First-principles data

Task: estimate the r2SCAN+U result for Y3VO6 (space group R-3).
Answer: average volume per atom 13.6 Å3/atom

Task: estimate the r2SCAN meta-GGA result for melilite-type BeCa2O7Si2.
Answer: net magnetic moment μ 0.00 Bohr magnetons per atom

Q: What does HSE06 hybrid DFT give for Mg5SSe4 (space group Immm)?
A: The calculated electronic band gap is 2.69 eV.

Task: estimate the r2SCAN+rVV10 result for CaCd7Te8 (space group F-43m).
Answer: incompressibility 40 GPa

Task: estimate the HSE06 hybrid DFT result for O3SbZn (space group R3).
Answer: calculated electronic band gap 2.26 eV

Task: estimate the r2SCAN+rVV10 result for AgAsGa2Se2 (space group I-4m2).
Answer: volumetric mass density 5.56 g/cm³, energy relative to the most stable decomposition products 24 meV/atom and E_coh 3.40 eV atom⁻¹

Task: estimate the r2SCAN meta-GGA result for B2SiW2 (space group Cmmm).
Answer: average volume per atom 10.7 Å3/atom

Q: What does r2SCAN+rVV10 give for a (-111)-oriented HfO8Zr3 surface (space group P1)?
A: The surface energy per unit area is 1.60 J/m^2.